Crystal, Method, Result
Pd(111) at 200 °C with a lattice strain of +2%, VASP (RPBE), ε_d -1.46 eV; min. ΔE_ex with the 2nd layer 0.00 eV; adsorbate–substrate stretch frequency of on-top CO 446 cm^-1; desorption temperature (T_d) 515 K
Ir/Rh(111) under +1.5% strain at 180 °C, RPBE, ε_d -2.04 eV; min. ΔE_ex with the 2nd layer -0.13 eV; adsorption energy of CO -1.78 eV